{"compound": "initially adsorbate-free Si(111)-(2×2) with adatoms and rest atoms, bearing 7.8 adsorbed HCl per nm²", "system": "removal of one surface atom as SiCl4(g), 1.53 nm² supercell", "method": "HSE06//r²SCAN+rVV10", "remark": "not checked against measurements; a rebuilt layer, which a real surface needn't reach; an upper bound", "removal energy (at the easiest site found, with any ligands taken from the surface) [eV]": 0.63}
{"compound": "initially bare Si0.5Ge0.5(100), with buckled dimers (p(2×2)), after adsorbing 1.6 Cl per nm²", "system": "removal of one surface atom as SiCl(g), 1.23 nm² cell", "method": "rev-vdW-DF2//r²SCAN+rVV10", "remark": "not checked against measurements; an upper bound; one random arrangement of the alloy", "removal energy (at the easiest site found, with any ligands taken from the surface) [eV]": 4.49}
{"compound": "initially bare 4H-SiC(11-20), after adsorbing 0.9 HCl per nm²", "system": "removal of one surface atom as SiCl(g), 1.07 nm² cell", "method": "HSE06//r²SCAN+rVV10", "remark": "not checked against measurements; an upper bound", "removal energy (at the easiest site found, with any ligands taken from the surface) [eV]": 8.63}
{"compound": "initially clean NiSi(010) (Pnma setting, b the shortest axis) after adsorption of 28.3 O/nm²", "system": "removal of one surface atom as Ni(g), 1.13 nm² supercell", "method": "r²SCAN+rVV10", "remark": "not checked against measurements; a rebuilt layer, which a real surface needn't reach; an upper bound; r2SCAN+rVV10's magnetism here may be an artefact; the starting surface has a lower form", "removal energy (at the easiest site found, with any ligands taken from the surface) [eV]": 4.94}
{"compound": "initially bare diamond(100), with symmetric dimers (2×1), after adsorbing 7.9 HCl per nm²", "system": "removal of one surface atom as CCl4(g), 1.01 nm² supercell", "method": "r²SCAN+rVV10", "remark": "not checked against measurements; an upper bound; r2SCAN+rVV10's magnetism here may be an artefact", "removal energy (at the easiest site found, with any ligands taken from the surface) [eV]": 9.69}
{"compound": "reconstructed C54 TiSi2(001) slab with 7.7 Cl per nm² adsorbed", "system": "removal of one surface atom as TiCl4(g), 1.57 nm² supercell", "method": "RPBE//r²SCAN+rVV10", "remark": "not checked against measurements; a rebuilt layer, which a real surface needn't reach; an upper bound", "removal energy (at the easiest site found, with any ligands taken from the surface) [eV]": -0.46}
{"compound": "initially bare tetragonal SrTiO3(001), SrO-ended, after adsorbing 7.4 HBr per nm²", "system": "removal of one surface atom as SrBr2(g), 1.21 nm² cell", "method": "r²SCAN+rVV10", "remark": "not checked against measurements; a rebuilt layer, which a real surface needn't reach; an upper bound", "removal energy (at the easiest site found, with any ligands taken from the surface) [eV]": 3.53}
{"compound": "Ge(100) 2×1 with both atoms of every dimer bearing one H, and Cl in place of 1.6 H per nm²", "system": "removal of one surface atom as GeCl2(g), 1.28 nm² supercell", "method": "HSE06//r²SCAN+rVV10", "remark": "not checked against measurements; an upper bound", "removal energy (at the easiest site found, with any ligands taken from the surface) [eV]": 4.31}
{"compound": "(0001) face of low quartz (SiO2), initially adsorbate-free and closed by Si–O–Si linkages, with HF adsorbed to an areal density of 2.8 nm⁻²", "system": "removal of one surface atom as SiF4(g), 1.44 nm² supercell", "method": "HSE06//r²SCAN+rVV10", "remark": "not checked against measurements; a rebuilt layer, which a real surface needn't reach; an upper bound", "removal energy (at the easiest site found, with any ligands taken from the surface) [eV]": 6.22}
{"compound": "rhodium (111) surface, bare before adsorption, with 5.4 × 10¹⁴ Cl atoms/cm² adsorbed", "system": "removal of one surface atom as Rh(g), 0.75 nm² supercell", "method": "r²SCAN+rVV10", "remark": "not checked against measurements; an upper bound; r2SCAN+rVV10's magnetism here may be an artefact", "removal energy (at the easiest site found, with any ligands taken from the surface) [eV]": 6.71}
{"compound": "initially bare GaAs(110), after adsorbing 17.7 O per nm²", "system": "removal of one surface atom as GaO(g), 1.35 nm² cell", "method": "r²SCAN+rVV10", "remark": "not checked against measurements; a rebuilt layer, which a real surface needn't reach; an upper bound", "removal energy (at the easiest site found, with any ligands taken from the surface) [eV]": 6.46}
{"compound": "GaN(0001), with OH on three in four of the top Ga atoms and H2O on the rest, after replacing 5.7 OH per nm² by Br", "system": "removal of one surface atom as GaBr3(g), 1.05 nm² cell", "method": "rev-vdW-DF2//r²SCAN+rVV10", "remark": "not checked against measurements; a rebuilt layer, which a real surface needn't reach; an upper bound; the polar slab has an unscreened field; the starting surface has a lower form", "removal energy (at the easiest site found, with any ligands taken from the surface) [eV]": 5.19}
{"compound": "initially bare rutile SnO2(110), after replacing 4.7 O per nm² by 2 F each", "system": "removal of one surface atom as SnF4(g), 1.29 nm² cell", "method": "HSE06//r²SCAN+rVV10", "remark": "not checked against measurements; an upper bound; sensitive to the slab's thickness", "removal energy (at the easiest site found, with any ligands taken from the surface) [eV]": 5.83}
{"compound": "fluorinated anatase TiO2(101), with 5.2 terminal F and 5.2 bridging F per nm², after replacing 2.6 O per nm² by 2 F each", "system": "removal of one surface atom as TiF4(g), 1.16 nm² cell", "method": "r²SCAN+rVV10", "remark": "not checked against measurements; a rebuilt layer, which a real surface needn't reach; an upper bound", "removal energy (at the easiest site found, with any ligands taken from the surface) [eV]": 1.58}
{"compound": "initially bare W(100), after adsorbing 15.0 F per nm²", "system": "removal of one surface atom as W(g), 0.80 nm² cell", "method": "r²SCAN+rVV10", "remark": "not checked against measurements; an upper bound; r2SCAN+rVV10's magnetism here may be an artefact", "removal energy (at the easiest site found, with any ligands taken from the surface) [eV]": 10.55}
{"compound": "HF/a-HfO2 (coverage 15.1 nm⁻², clean starting surface)", "system": "removal of one surface atom as H2O(g), 1.20 nm² supercell", "method": "RPBE//r²SCAN+rVV10", "remark": "not checked against measurements; a rebuilt layer, which a real surface needn't reach; an upper bound; one patch of a glass that a learned potential made", "removal energy (at the easiest site found, with any ligands taken from the surface) [eV]": 0.51}
{"compound": "palladium (111) surface, bare before adsorption, with 22.9 × 10¹⁴ F atoms/cm² adsorbed", "system": "removal of one surface atom as Pd(g), 0.79 nm² supercell", "method": "r²SCAN+rVV10", "remark": "not checked against measurements; a rebuilt layer, which a real surface needn't reach; an upper bound; r2SCAN+rVV10's magnetism here may be an artefact", "removal energy (at the easiest site found, with any ligands taken from the surface) [eV]": 4.51}
{"compound": "initially bare rutile-phase GeO2(110) with O replaced by Cl (2 Cl per O) at an areal density of 2.8 O nm⁻²", "system": "removal of one surface atom as GeCl4(g), 1.07 nm² supercell", "method": "RPBE//r²SCAN+rVV10", "remark": "not checked against measurements; an upper bound; sensitive to the slab's thickness", "removal energy (at the easiest site found, with any ligands taken from the surface) [eV]": -0.54}
{"compound": "initially bare TiN(100), after adsorbing 5.6 I per nm²", "system": "removal of one surface atom as TiI4(g), 0.71 nm² cell", "method": "RPBE//r²SCAN+rVV10", "remark": "not checked against measurements; an upper bound", "removal energy (at the easiest site found, with any ligands taken from the surface) [eV]": 3.05}
{"compound": "Ir(111) surface with a quarter monolayer of fcc-hollow O ((2×2) ordered) after taking up 3.9 F per nm²", "system": "removal of one surface atom as IrF(g), 1.02 nm² supercell", "method": "r²SCAN+rVV10", "remark": "not checked against measurements; an upper bound", "removal energy (at the easiest site found, with any ligands taken from the surface) [eV]": 7.98}
{"compound": "niobium (110) surface, bare before adsorption, with 9.8 × 10¹⁴ F atoms/cm² adsorbed", "system": "removal of one surface atom as Nb(g), 0.92 nm² supercell", "method": "r²SCAN+rVV10", "remark": "not checked against measurements; an upper bound", "removal energy (at the easiest site found, with any ligands taken from the surface) [eV]": 8.36}
{"compound": "CoSi2(111) with an Si-Co-Si surface trilayer, originally bare, with an adsorbed Br density of 3.6 atoms nm⁻²", "system": "removal of one surface atom as Co(g), 1.10 nm² supercell", "method": "RPBE//r²SCAN+rVV10", "remark": "not checked against measurements; an upper bound", "removal energy (at the easiest site found, with any ligands taken from the surface) [eV]": 5.47}
{"compound": "rearranged clean β-Si3N4(0001) + 18.7 H(ads) per nm²", "system": "removal of one surface atom as NH3(g), 1.50 nm² supercell", "method": "rev-vdW-DF2//r²SCAN+rVV10", "remark": "not checked against measurements; a rebuilt layer, which a real surface needn't reach; an upper bound", "removal energy (at the easiest site found, with any ligands taken from the surface) [eV]": 1.51}
{"compound": "initially bare Cu(100), after adsorbing 11.8 F per nm²", "system": "removal of one surface atom as CuF2(g), 1.01 nm² cell", "method": "r²SCAN+rVV10", "remark": "not checked against measurements; a rebuilt layer, which a real surface needn't reach; an upper bound", "removal energy (at the easiest site found, with any ligands taken from the surface) [eV]": 3.27}